crystal  space group  case  method  remark  result
TiMo3S5Se3  Cm  neutral S vacancy (site 4 of 5), 24-atom cell  rVV10  -  density of states within about 0.4 eV of the Fermi energy 0.416 states/eV per atom
Co3Si  Cmcm  (010) surface, 7.3 Å film  PBEsol  -  vacuum work function 4.9 eV
zinc-blende HgSe  -  Cr substituting for Hg (Cr_Hg), 1 in 16  LDA  doubtful: it includes the strain energy of another functional's geometry  substitution energy E_sub 1.0 eV
NaBi2TaO6  R3, no. 146  Zr substituting for Ta (Zr_Ta), 1 in 4  r2SCAN+D3(BJ)  -  net spin magnetization integrated over the cell 1 μB; max. atomic spin moment ms 0.169 μB
TaNb  R-3m  -  r2SCAN+SOC  -  volume per atom 19 A^3/atom
Cr2GaC MAX phase  P6_3/mmc, no. 194  Hg substituting for Ga (Hg_Ga), 1 in 8  r2SCAN+rVV10  doubtful: the cells may be in different spin or electronic states, so their differences needn't come from the stated change  substitution energy E_sub 0.1 eV
Zr3Ir2PdAl3(10-10) surface  P-62m, no. 189  6.2 Å film  r2SCAN+SOC  -  density of states within about 0.2 eV of the Fermi energy 0.847 states/eV per atom
CaNiSi2  Cmcm, no. 63  -  PBEsol  -  min. optical phonon freq. at Γ (imag. as negative) 122.3 cm-1
Mg6Pd2Cu(11-20) surface  P-3m1, no. 164  6.9 Å film  r2SCAN+SOC  doubtful: it includes the strain energy of another functional's geometry  specific surface energy 0.9 J m-2
BaAl2S4(100) surface  P4/nbm, no. 125  3.8 Å film  r2SCAN+SOC  doubtful: it includes the strain energy of another functional's geometry  specific surface energy 0.3 J m-2
Nb3VTe8  -  Sb substituting for Te (Sb_Te) (next to 2 Nb and 1 V) in a sheet, 12.5% Sb  HSE06  not the ground state; doubtful: this k-mesh is coarse for a metal  vacuum work function 4.9 eV
ordered Sn0.125Si0.375Ge0.5  Pm, no. 6  neutral Si monovacancy (V_Si) (site 1 of 6), 32-atom cell  TPSS  -  theoretical electronic gap between occupied and empty levels 0.000 eV